Calculated properties

crystal; functional; remark; hole barrier from the lower sheet into the upper [eV]
vertical PbBi2Te4/BiTeBr heterostructure of monolayers; r2SCAN+rVV10 with HSE06 band edges; "unreliable, as it has next to no gap; this method failed a lab check: barrier for holes"; -1.330
vertical PtTeSe/Bi2Te2Se heterostructure of monolayers; r2SCAN+rVV10 with HSE06 band edges; this method failed a lab check: barrier for holes; -0.032
vertical PtTeS/PtTe2 heterostructure of monolayers; r2SCAN+rVV10 with HSE06 band edges; "unreliable, as it has next to no gap; this method failed a lab check: barrier for holes"; 1.146
vertical Bi2Te3/In2Se3-oct heterostructure of monolayers; r2SCAN+rVV10 with HSE06 band edges; this method failed a lab check: barrier for holes; -1.187
BiBrTe on MoTeSe; r2SCAN+rVV10 with HSE06 band edges; this method failed a lab check: barrier for holes; 0.093
vertical Bi2Se3/GeI2 heterostructure of monolayers; r2SCAN+rVV10 with HSE06 band edges; this method failed a lab check: barrier for holes; -0.001
vertical BiBrTe/BiTeBr heterostructure of monolayers; r2SCAN+rVV10 with HSE06 band edges; this method failed a lab check: barrier for holes; -1.036
vertical WSi2N4/BiTeCl heterostructure of monolayers; r2SCAN+rVV10 with HSE06 band edges; "unreliable, as it has next to no gap; this method failed a lab check: barrier for holes"; -1.518
PbI2 on BiOI; r2SCAN+rVV10 with HSE06 band edges; this method failed a lab check: barrier for holes; -0.014
vertical Bi2Se3/WSe2 heterostructure of monolayers; r2SCAN+rVV10 with HSE06 band edges; "unreliable, as it has next to no gap; this method failed a lab check: barrier for holes"; 0.990
BiClTe on HfS3; r2SCAN+rVV10 with HSE06 band edges; this method failed a lab check: barrier for holes; -0.693
vertical PbBi2Te4/Bi2Te2S heterostructure of monolayers; r2SCAN+rVV10 with HSE06 band edges; this method failed a lab check: barrier for holes; -0.036
vertical SnS/BiClTe heterostructure of monolayers; r2SCAN+rVV10 with HSE06 band edges; this method failed a lab check: barrier for holes; -0.758
vertical WSe2/BiTeI heterostructure of monolayers; r2SCAN+rVV10 with HSE06 band edges; "unreliable, as it has next to no gap; this method failed a lab check: barrier for holes"; -1.037
vertical GeBi2Te4/WSi2N4 heterostructure of monolayers; r2SCAN+rVV10 with HSE06 band edges; this method failed a lab check: barrier for holes; -0.407
vertical MoSi2N4/BiTeI heterostructure of monolayers; r2SCAN+rVV10 with HSE06 band edges; this method failed a lab check: barrier for holes; -0.320
vertical ZrNI/BiTeI heterostructure of monolayers; r2SCAN+rVV10 with HSE06 band edges; "unreliable, as it has next to no gap; this method failed a lab check: barrier for holes"; -0.924
GeBi2Te4 on BiTeCl; r2SCAN+rVV10 with HSE06 band edges; "unreliable, as it has next to no gap; this method failed a lab check: barrier for holes"; -1.791
vertical BiTeBr/PbI2 heterostructure of monolayers; r2SCAN+rVV10 with HSE06 band edges; this method failed a lab check: barrier for holes; 0.146
GeH on BiTeBr; r2SCAN+rVV10 with HSE06 band edges; "unreliable, as it has next to no gap; this method failed a lab check: barrier for holes"; -1.800
vertical GeH/BiTeI heterostructure of monolayers; r2SCAN+rVV10 with HSE06 band edges; "unreliable, as it has next to no gap; this method failed a lab check: barrier for holes"; -1.177